intermetallic CrMnIr6 (P4/mmm) by r2SCAN -> bulk modulus 307 GPa
CaFeB4 (calcium iron boride) (Cmmm) by r2SCAN -> electrons per atom (filled shells, Fe 3d) 6.7, band centre from the Fermi level (filled shells, Fe 3d) -2.32 eV, electrons per atom (filled shells, B 2p) 2.7, band centre from the Fermi level (filled shells, B 2p) -3.95 eV
intermetallic CaMgGa2 (Pnma) by r2SCAN -> states at the Fermi level 0.39 per eV per atom
Sr6BiAl(BO3)6 (R-3) by r²SCAN shifted to the HSE06 gap + SOC -> refractive index at 589 nm (across c) 1.77, refractive index at 589 nm (along c) 1.80
ScAu2Zn2 (P21/m) by r2SCAN -> interband ε2 (3 eV) 12, interband ε2 (5 eV) 8.3
Co4IrS8 (cobalt iridium sulfide) (C2/m) by r2SCAN -> largest spin moment within a sphere 0.34 μB
HfFe4B (hafnium iron boride) (P6/mmm) by r2SCAN -> unscreened plasma energy of free electrons 3.81 eV, least unscreened plasma energy over polarisations 3.49 eV, lowest plasmon 17.55 eV, plasmonic quality −ε1/ε2 at 633 nm 0.02, sunlight absorbed by an opaque piece 39 %, daylight through a 10 nm film 20 %
Zr4Ti2Ga3N3 (zirconium titanium gallium nitride) (C2/c) by r2SCAN -> resistivity times mean free path along worst axis 26.3 ×10⁻¹⁶ Ω m²
intermetallic Ti2IrPd (Fm-3m) by r2SCAN -> unscreened plasma energy of free electrons 4.70 eV, lowest plasmon 11.44 eV, sunlight absorbed by an opaque piece 43 %, daylight through a 10 nm film 39 %, mean interband ε2 from 800 to 2500 nm 43
intermetallic Mg2Pd2Zn3 (C2/m) by r2SCAN -> bulk modulus 81 GPa
BaPbSn2Te4 (barium lead tin telluride) (P2/m) by r²SCAN+rVV10 -> band centre from the valence band top (filled shells, Sn 5s) -5.72 eV, electrons per atom (filled shells, Sn 5p) 1.9, electrons per atom (filled shells, Te 5s) 1.8, band centre from the valence band top (filled shells, Te 5s) -10.74 eV, electrons per atom (filled shells, Te 5p) 4.6, band centre from the valence band top (filled shells, Te 5p) -2.09 eV
KAgSbSe3 (P21/m) by r²SCAN+rVV10 -> resistivity times mean free path along worst axis 133 ×10⁻¹⁶ Ω m²
BaCuF6 (barium copper fluoride) (P-1) by r2SCAN -> shear modulus 21.0 GPa, Young's modulus 54.6 GPa, Poisson ratio 0.30, density 4.86 g/cm³, hydrostatic bulk modulus 44.4 GPa, universal anisotropy index 1.9
Ba3Pd4As4 (barium palladium arsenide) (C2/m) by r2SCAN -> resistivity times mean free path along worst axis 42.7 ×10⁻¹⁶ Ω m²
Zn2NCl (I-42d) by r2SCAN -> volume 16 Å³ per atom
Pr3TiSb5 (praseodymium titanium antimonide) (P63/mcm) by r²SCAN+rVV10 -> colour CIELAB (L*) 76, colour CIELAB (a*) 5, colour CIELAB (b*) 1, colour CIELAB (C*) 5